Calculated properties

Mg2CdZnSe4 in Cm, #8 | DFT-LDA | energy of formation -0.91 eV/atom
SnSiO4 in P2221, #17 | DFT (PBEsol) | energy of formation -2.09 eV/atom
LiLa2CuO2Te2 in P-4m2, #115 | r2SCAN meta-GGA | energy of formation -2.30 eV/atom
ScPdGa in Cmcm, #63 | r2SCAN meta-GGA | energy of formation -0.85 eV/atom
LuMg5Pd3Zn3 in Imm2, #44 | r2SCAN meta-GGA | energy of formation -0.44 eV/atom
Ti3WNi2 in P4/mmm, #123 | vdW-DF-cx (remark: doubtful: it includes the strain energy of another functional's geometry) | energy of formation -0.26 eV/atom
Hg2Mg4SeTe5 in P3m1 | SOGGA | energy of formation -0.54 eV/atom
Hg3ZnS3Te in R3m, #160 | r2SCAN+rVV10 | energy of formation -0.36 eV/atom
BaSrTiS4 in P21/m, #11 | DFT (PBEsol) | energy of formation -1.86 eV/atom
Ag2GeTe3 in Imm2, #44 | MS-B86bl (remark: doubtful: it includes the strain energy of another functional's geometry) | energy of formation -0.08 eV/atom
W7Cu in C2/m, #12 | DFT (PBEsol) | energy of formation 0.18 eV/atom
CdRhNiPb in F-43m, #216 | RPA@r2SCAN | energy of formation 0.05 eV/atom